DFT results

rock salt lead(II) telluride in No. 225, under biaxial strain of -1.5% in the (110) plane, other dimensions fixed by GLLB-SC => theoretical Eg (direct) 1.396 eV; vs lab value: unstrained PbTe (rocksalt, Fm-3m): smallest direct gap 0.32 eV (300 K, direct)
rhombohedral gallium sesquisulfide in No. 167 by HSE06 => theoretical Eg (direct) 1.487 eV; vs lab value: Ga2S3 (Cc): band gap 2.8 eV